Simulation summary

compound & case & theory & remark & quadrupole coupling C_Q of ¹¹⁵In [MHz] \\
\hline
amorphous InGaZnO$_{4}$ generated with a cooling rate of 3 K/ps & In atom (bonded to 5 O; 3.73 Å from the defect) at an O vacancy (charge +2; the missing O was bonded to 3 Ga; nearest metals Ga at 1.7 Å, Ga at 2.1 Å, Ga at 2.7 Å, Ga at 2.7 Å and In at 3.3 Å) & LAK on r2SCAN geometries & such values missed their lab check, which had only other elements; a learned potential made the glass; includes a lasting rearrangement of the glass & -211 \\